Computed values

Compound  Symmetry  Functional  Result
Rb₂Mg(CO₃)₂  R3̄m  r2SCAN  modulus of the oxygen nuclear quadrupole coupling e²Qq/h 8.30 MHz; highest NQR transition frequency for O 2.21 MHz
TiV₅Ga₂  P4̄m2  r2SCAN  modulus of the gallium nuclear quadrupole coupling e²Qq/h 3.92 MHz; highest NQR transition frequency for Ga 2.21 MHz
NiZnSb₂  P3̄m1  r2SCAN  modulus of the zinc nuclear quadrupole coupling e²Qq/h 15.1 MHz; highest NQR transition frequency for Zn 4.54 MHz; Vzz at the Sb nucleus 2.63 ×10²¹ V/m²; antimony electric field gradient (EFG) asymmetry parameter 0.00; modulus of the antimony nuclear quadrupole coupling e²Qq/h 34.5 MHz; highest NQR transition frequency for Sb 10.4 MHz
Sc₅HfIn₂  Pbam  r2SCAN  modulus of the indium nuclear quadrupole coupling e²Qq/h 6.32 MHz; highest NQR transition frequency for In 1.05 MHz